Calculated properties

According to ωB97M-V//ωB97X-D3(BJ), gaseous Hf(OH)3 (name: trihydroxohafnium) has a Hf 6s character of the excess-electron orbital in the relaxed anion of 47 %, a Hf 5d character of the excess-electron orbital in the relaxed anion of 34 %, a H 1s character of the excess-electron orbital in the relaxed anion of 5 %, a fraction of the relaxed anion's excess-electron orbital outside the occupied free-atom shells of 11 % and a r_rms of the extra electron's orbital in the relaxed anion of 2.3 Å.